formula & space group & method & result \\
\hline
K$_{2}$Ni$_{2}$CoO$_{6}$ & C2/m, monoclinic & r2SCAN+U & m* of holes at 11° from the a-axis 1.8 m₀; b-axis hole effective mass 2.3 m₀; hole effective mass at 11° from the normal to the ab plane 10 m₀ \\
MgVO(AsO$_{4}$) & P2$_{1}$2$_{1}$2$_{1}$, orthorhombic & DFT-r2SCAN & a-axis hole effective mass 14 m₀ \\
Ba2O(OH)2 & C2/m & DFT-r2SCAN & a-axis hole effective mass 1.3 m₀; b-axis hole effective mass 3.3 m₀; out-of-plane hole effective mass (⊥ ab) 5.7 m₀ \\
inverse spinel NiFe$_{2}$O$_{4}$ & Imma, orthorhombic & r2SCAN+U & a-axis hole effective mass 1.3 m₀; hole effective mass along the c axis 1.9 m₀; b-axis hole effective mass 2.0 m₀ \\
SrCuSeF & P4/nmm & DFT-r2SCAN & valence-band hole effective mass within the ab plane 0.70 m₀ \\
C$_{8}$H$_{9}$NO$_{4}$S & P$\bar{1}$, triclinic & r2SCAN+rVV10 & m* of holes at 10° from the c-axis 2.2 m₀; hole mass 11° off the bc-plane normal 4.4 m₀ \\
Ba$_{2}$Sr$_{2}$P$_{2}$O & I4/mmm, tetragonal & r2SCAN+rVV10 & valence-band hole effective mass within the ab plane 0.30 m₀; hole effective mass along the c axis 1.8 m₀ \\
Hg$_{3}$ZrSe$_{2}$F$_{6}$ & P$\bar{3}$m1, trigonal & DFT-r2SCAN & valence-band hole effective mass within the ab plane 3.3 m₀; hole effective mass along the c axis 3.2 m₀ \\
RbOsCl$_{2}$F$_{6}$ & Pmmn, orthorhombic & r2SCAN+rVV10 & a-axis hole effective mass 15 m₀; b-axis hole effective mass 26 m₀; hole effective mass along the c axis 45 m₀ \\
Ca2Cr(PO4)2·2H2O & P-1 & r2SCAN+U & m* of holes at 7° from the a-axis 5.0 m₀; m$_{h}$* (7° from b*) 29 m₀ \\
Ag$_{2}$FeGaO$_{4}$ & P$\bar{3}$m1, trigonal & r2SCAN+U & valence-band hole effective mass within the ab plane 3.5 m₀; hole effective mass along the c axis 4.9 m₀ \\
Ag2ScGaSe4 & I-4 & r2SCAN+rVV10 & valence-band hole effective mass within the ab plane 3.5 m₀; hole effective mass along the c axis 2.9 m₀ \\
ThOSe & P4/nmm, tetragonal & DFT-r2SCAN & valence-band hole effective mass within the ab plane 0.43 m₀; hole effective mass along the c axis 0.88 m₀ \\
Tl$_{6}$PoO$_{6}$ & R$\bar{3}$, rhombohedral & DFT-r2SCAN & valence-band hole effective mass within the ab plane 2.9 m₀; hole effective mass along the c axis 1.3 m₀ \\
In3IBr2 & I4/mmm & r2SCAN+rVV10 & valence-band hole effective mass within the ab plane 0.20 m₀; hole effective mass along the c axis 0.87 m₀ \\
Sr$_{2}$Pd(OH)$_{8}$ & P2$_{1}$/c, monoclinic & DFT-r2SCAN & a-axis hole effective mass 6.0 m₀; b-axis hole effective mass 25 m₀; out-of-plane hole effective mass (⊥ ab) 48 m₀ \\
Ag3Ga(PO4)2 & C2/m & DFT-r2SCAN & hole effective mass at 17° from the normal to the ab plane 1.9 m₀; m* of holes at 17° from the a-axis 7.8 m₀; b-axis hole effective mass 13 m₀ \\
YHfIrO6 & P-31c & DFT-r2SCAN & valence-band hole effective mass within the ab plane 3.7 m₀; hole effective mass along the c axis 7.4 m₀ \\
Rb3Tb2DyTe6 & C2/m & r2SCAN+rVV10 & b-axis hole effective mass 0.37 m₀; a-axis hole effective mass 0.37 m₀; out-of-plane hole effective mass (⊥ ab) 2.5 m₀ \\
VOF$_{3}$ & P2$_{1}$2$_{1}$2$_{1}$, orthorhombic & r2SCAN+rVV10 & a-axis hole effective mass 3.2 m₀; hole effective mass along the c axis 7.8 m₀; b-axis hole effective mass 13 m₀ \\
Na$_{2}$HoTmSe$_{4}$ & P2/m, monoclinic & r2SCAN+rVV10 & a-axis hole effective mass 0.51 m₀; b-axis hole effective mass 0.51 m₀; out-of-plane hole effective mass (⊥ ab) 3.1 m₀ \\
BaLaAgS$_{3}$ & C2/m, monoclinic & r2SCAN+rVV10 & b-axis hole effective mass 0.47 m₀; hole effective mass along the c axis 0.76 m₀; hole effective mass perpendicular to the bc plane 45 m₀ \\
Cs$_{2}$NaAlH$_{6}$ & R$\bar{3}$m, rhombohedral & DFT-r2SCAN & valence-band hole effective mass within the ab plane 2.0 m₀; hole effective mass along the c axis 1.7 m₀ \\
C$_{11}$H$_{10}$BF$_{2}$IN$_{2}$ & P$\bar{1}$, triclinic & r2SCAN+rVV10 & hole effective mass at 13° from the normal to the ab plane 3.5 m₀; hole mass 19° off the bc-plane normal 17 m₀; m$_{h}$* (3° from b) 28 m₀ \\